We ran r2SCAN+rVV10 on an anatase cell of 16 TiO2 units with 1 of its oxygen atoms replaced by sulfur (P1, zero stress) (remark: not checked against measurements) and found that its shortest cell length is 3.776 angstrom, its second-longest lattice constant is 3.815 angstrom, its length of the longest cell axis is 9.593 angstrom, its V per formula unit is 34.55 Å³ and its maximum atomic displacement from ideal positions is 0.77 angstrom.